First-principles data

r²SCAN run on Si dangling bond (backed by two O and one Si) with added Br near the interface of SiO2 on Si(001) (model 2), within non-crystalline SiO2, 0.9 Å from interface no. 1 (remark: one site in one model; a nearby site is lower; a lower state of another sort isn't counted; the site was built around H, so may be tight; a lower structure may be missing; its depth differs with its charge; not checked against measurements) finished: energy required to remove the Br atom to a free neutral atom at fixed defect charge 0 = 3.75 eV